{"formula": "SiO2 on Si0.75Ge0.25(001) biaxially strained to the Si lattice constant", "case": "Si atom (bonded to 1 H at 1.61 Å, 3 Si at 2.34 to 2.36 Å and 1 Ge at 2.61 Å; bonded to the added H; 4.4 Å into the Si0.75Ge0.25 from the interface) at interstitial H (charge -1; 3.4 Å into the Si0.75Ge0.25 from the interface) in a stack", "xc": "DFT-HSE06", "remark": "one small model of the interface; the alloy is an ordered stand-in", "ground-state intrinsic atomic orbital (IAO) charge on the silicon atom [e]": 0.10}
{"formula": "amorphous InGaZnO4", "case": "O atom (bonded to 2 In, 1 Ga and 1 Zn; 3.46 Å from the defect) at an O vacancy (charge 0; the missing O was bonded to 1 Ga and 3 Zn; nearest metals Zn at 1.7 Å, Zn at 1.8 Å, Ga at 1.8 Å, Zn at 2.6 Å and In at 3.4 Å)", "xc": "HSE06 on r²SCAN geometries", "remark": "such values missed their lab check; a learned potential made the glass", "¹⁷O quadrupolar coupling constant C_Q [MHz]": 3.22}